[r²SCAN] AgCu7 (013) surface (Pmmm, #47): work function = 4.65 eV
[revTPSS] eta-Fe3W3C: volume = 11.7 Å³ per atom